## V2AlC (P63/mmc, #194), chromium diffusion via vacancies, on Al's site, paired with a vacancy of Al
PBEsol on r2SCAN geometries results
magnetic moment of Cr at the transition state: 2.09 Bohr magnetons

## Hf (P63/mmc, #194), Cr_i
optB86b-vdW on r2SCAN geometries results
Cr magnetic moment: 0 Bohr magnetons

## Ti2AlN (P63/mmc, #194), Cr_i
optB86b-vdW on r2SCAN geometries results
Cr magnetic moment: 1.45 Bohr magnetons

## HfN (Fm-3m, #225), chromium diffusion via vacancies, on Hf's site, paired with a vacancy of Hf
optB86b-vdW on r2SCAN geometries results
magnetic moment of Cr at the transition state: 1.29 Bohr magnetons

## V2N (P-31m, #162), Cr_V
PBEsol on r2SCAN geometries results
Cr magnetic moment: 0 Bohr magnetons